Computed values

an O vacancy holding one H in amorphous In-Ga-Zn oxide (In:Ga:Zn = 4:2:3), mean over sites
functional: HSE06 (relaxed in HSE06)
remark: a learned potential made the glass; not checked against measurements
energy change per H on filling the vacancy from H2 gas (negative if energy is released), charge state 0 when empty and +1 when filled, EF = EC: -0.37 eV
energy change per H on filling the vacancy from H2 gas (negative if energy is released), charge state +2 when empty and +1 when filled, EF = EC: -0.46 eV

the gas-phase reaction GeEt4 → GeHEt3 + C2H4
functional: transition-state theory on r2SCAN-D4//PBE0-D3(BJ)
remark: not checked against measurements
log10(k∞/s⁻¹) at 200 °C: -25.7
log10(k∞/s⁻¹) at 300 °C: -18.7
log10(k∞/s⁻¹) at 400 °C: -13.8

3C-carborundum (F-43m, no. 216), cadmium dopant on a carbon site (Cd_C), defect charge +4, concentration 1e20 cm⁻³, carrier-phonon scattering not included
functional: HSE06 (partly with r2SCAN force constants) + T-matrix and Boltzmann transport
remark: the same calculation in r2SCAN missed its lab check on dopants that give free carriers; the defect's scattering is probably a little low; from a small supercell, whose images affect the defect strongly; rough, as an atom is too loosely held to be harmonic
kL (T = 200 K): 225 W/(m·K)
kL (T = 400 K): 152 W/(m·K)
kL (T = 600 K): 115 W/(m·K)

amorphous phase of CaMgSi2O6, reaction Si-O + H2O → Si-OH + H-O of one molecule with one Si-O bond, lowest value found among bonds of this type
functional: r2SCAN+rVV10
remark: barely checked against measurements; a learned potential made the glass; probably about 0.2 eV too low, to judge by coupled cluster on molecules; the search is unsure in glasses with a metal
reaction barrier measured from the free molecule and the empty glass: -0.28 eV